compound; space group; theory; result
γ'-MoC; -; optB88-vdW; "stiffness matrix element C33 463 GPa; stiffness matrix element C44 154 GPa; stiffness matrix element C66 175 GPa"
LaRh; Cmcm, No. 63; r2SCANh; "lattice constant a 3.977 angstrom; lattice constant b 11.499 angstrom; lattice parameter c 4.125 angstrom"